{"compound": "TaWAs2", "space_group": "Pmn2_1, #31", "method": "SevenNet-l3i5 (machine-learned potential)", "alloy formation enthalpy from the Pnma parent compounds WAs and TaAs [meV atom⁻¹]": -43.20}